LiTl2ScCl6 [R-3, #148] by HSE06 hybrid DFT => theoretical band gap 4.93 eV
HgZn3Te4 [I-42m, #121] by HSE06 hybrid DFT => theoretical band gap 1.63 eV